Computed values

- Li2HOCl [#62], ε_biax = +2.4% in the (001) plane, all other strains zero: DFT-PBEsol conduction-band effective mass 0.56 m0
- ordered Mg0.2Zn0.8S [#160], ε_biax = +3% in the (0001) plane, all other strains zero: DFT-PBEsol conduction-band effective mass 0.17 m0
- NbTaNa2O6 [#146]: DFT-PBE conduction-band effective mass 0.72 m0
- HfZn2SiO6 [#146]: optB86b-vdW conduction-band effective mass 0.35 m0